{"formula": "SnSi₄O₉", "sg": "No. 5", "xc": "r2SCAN", "remark": "doubtful", "conduction-band effective mass [m₀]": 1.44}
{"formula": "BaZnLa2O5", "sg": "Immm", "xc": "PBEsol", "computed direct gap E_g,dir [eV]": 2.788}
{"formula": "RbPtO6I", "sg": "P312", "case": "on the lattice of KPtO6I", "xc": "PBEsol", "remark": "without LO-TO splitting", "highest optical phonon frequency at Γ [cm⁻¹]": 662}
{"formula": "TiAl₂", "sg": "No. 63", "case": "in the unit cell of MoAl₂", "xc": "PBEsol", "density of electronic states g(E) within roughly 0.2 eV on either side of the Fermi level [states/eV per atom]": 0.639}
{"formula": "Ca₂InGaN₂", "sg": "No. 99", "case": "at a pressure of 3 GPa", "xc": "SevenNet-0 (machine-learned potential)", "remark": "without LO-TO splitting", "highest optical phonon frequency at Γ [cm⁻¹]": 592}
{"formula": "HfNbWAl9", "sg": "Fmm2", "xc": "PBEsol", "computed VBM–CBM gap [eV]": 0.00}
{"formula": "LaFe₂C₂", "sg": "No. 139", "case": "+3% biaxial strain parallel to (001)", "xc": "r2SCAN", "perpendicular strain ε_⊥ along the (001) normal [%]": -3.075}
{"formula": "Hg4Se3Te", "sg": "R3m", "xc": "r2SCAN", "lowest optical phonon frequency at Γ (imaginary shown as negative) [cm⁻¹]": 15.93}
{"formula": "HfPdAgSi₂", "sg": "No. 119", "xc": "PET-OMat-S (machine-learned potential)", "remark": "without LO-TO splitting", "highest optical phonon frequency at Γ [cm⁻¹]": 523}
{"formula": "BaSr₃Cu₄Sb₄", "sg": "No. 12", "xc": "r2SCAN", "atomic volume [Å3/atom]": 26.9}
{"formula": "Cs₂CaH₂F₂", "sg": "No. 139", "case": "at a pressure of 4 GPa", "xc": "PBE0+SOC", "lowest optical phonon frequency at Γ (imaginary shown as negative) [cm⁻¹]": 57.16}
{"formula": "NaAg₄Br₅", "sg": "No. 139", "case": "+0.8% biaxial strain parallel to (001)", "xc": "HSE06", "remark": "without LO-TO splitting", "highest optical phonon frequency at Γ [cm⁻¹]": 157}